DFT results

formula & space group & case & theory & largest displacement of a host atom [Å] \\
\hline
mercury manganese fluoride HgMnF6 & #148 & neutral native F interstitial, 32-atom cell & DFT (r2SCAN) & 0.566 \\
Lu2AlNbO7 & Cm & neutral O vacancy (site 2 of 5), 33-atom cell & hybrid DFT (HSE06) & 0.106 \\
SrCoSeO6 & P312 & neutral Co interstitial, 27-atom cell & DFT (r2SCAN) & 0.235 \\
AsP2Sb3Sc6 & #12 & neutral interstitial O atom, 36-atom cell & DFT (r2SCAN) & 0.747 \\
As4BGa3 & #156 & neutral vacant As site (site 3 of 4), 32-atom cell & DFT (r2SCAN) & 0.379 \\
titanium bismuth nitride Ti6Bi2N & #164 & neutral interstitial H atom, 27-atom cell & DFT (r2SCAN) & 0.030 \\
intermetallic BaIr2 & #212 & neutral interstitial O atom, 24-atom cell & DFT (r2SCAN) & 0.129 \\
yttrium bismuth telluride Y2BiTe & #166 & neutral interstitial O atom, 28-atom cell & DFT (r2SCAN) & 0.424 \\
CdS2Te2Zn3 & #6 & neutral native Cd interstitial, 32-atom cell & hybrid DFT (HSE06) & 1.421 \\
ordered MoS1.25Se0.75 & #156 & neutral Se-on-S antisite defect (site 1 of 5), 36-atom cell & r2SCAN+D3(BJ) & 0.054 \\
As4Ga7NP2 & #1 & neutral vacant Ga site (site 3 of 7), 28-atom cell & DFT (r2SCAN) & 0.630 \\
CN4Ti8 & #166 & neutral interstitial Ar atom, 26-atom cell & DFT (r2SCAN) & 2.876 \\
tantalum vanadium oxide Ta2VO6 & #162 & neutral interstitial H atom, 27-atom cell & DFT (r2SCAN) & 0.164 \\
GaAl7P4As4 & P1 & neutral O interstitial, 32-atom cell & DFT (r2SCAN) & 0.443 \\
S3Se4TeZn8 & #6 & neutral native Se interstitial, 32-atom cell & DFT (r2SCAN) & 1.477 \\
AsBr6CdTl & #149 & neutral interstitial O atom, 27-atom cell & DFT (PBEsol) & 1.454 \\
lanthanum platinum antimonide LaPt3Sb & #107 & neutral native Sb interstitial, 25-atom cell & DFT (r2SCAN) & 2.216 \\
zirconium rhodium phosphide ZrRh5P & #123 & neutral interstitial H atom, 28-atom cell & DFT (r2SCAN) & 0.075 \\
niobium chromium nitride NbCrN & #129 & neutral interstitial B atom, 24-atom cell & DFT (r2SCAN) & 0.331 \\
scandium aluminum nitride Sc5AlN6 & #47 & neutral interstitial O atom, 48-atom cell & DFT (r2SCAN) & 0.611 \\
niobium rhodium silicide NbRh5Si & #123 & neutral interstitial N atom, 28-atom cell & DFT (r2SCAN) & 0.133 \\
Pd7Au6Sn3 & P4/mmm & neutral C interstitial, 32-atom cell & DFT (r2SCAN) & 0.370 \\
Bi3S2SbTe4 & #1 & neutral interstitial H atom, 30-atom cell & r2SCAN+D3(BJ) & 0.378 \\
yttrium silicide Y3Si4 & #63 & neutral interstitial Ne atom, 28-atom cell & DFT (r2SCAN) & 0.172 \\